Calculated properties

[PBEsol] HfZrTi₂As₂ [Cmmm]: volume per atom = 17.0 Å3/atom
[r2SCAN] C₄H₆ [C2/m], under biaxial strain of -2.25% in the (001) plane, other dimensions fixed (remark: doubtful): effective mass of electrons = 0.99 m_0
[r2SCAN+rVV10+SOC] SrH₂S₂ [P3̄m1]: volume per atom = 21.6 Å3/atom
[LDA] MnNi2 [Immm] (remark: not the ground state): net magnetization = 0.51 μB/atom
[rev-vdW-DF2] carbon tetrafluoride [Cmc2₁], 1 GPa (remark: doubtful): harmonic mean of the directional hole effective masses = 6.457 m_0
[r2SCAN] Hf₄Fe₄Cu₂Rh₂AlIn₃ [Fmm2], -1% isotropic strain within the (001) plane (remark: doubtful): elastic strain energy = 2.021 meV/atom, half-trace of the in-plane stress tensor (compression negative) = -2.047 GPa
[PBEsol] CoTi₂O₄ [Fd3̄m]: density of states N(E) averaged over approximately E_F ± 0.4 eV = 0.702 states/eV per atom, spin polarization P close to the Fermi level = -56.35 %, maximum site-projected spin moment = 2.054 μB
[vdW-DF-cx] Cu₂CoTiSe₄ [I4̄2m]: density of states N(E) averaged over approximately E_F ± 0.2 eV = 0.484 states/eV per atom, spin polarization P close to the Fermi level = -89.58 %, maximum site-projected spin moment = 2.065 μB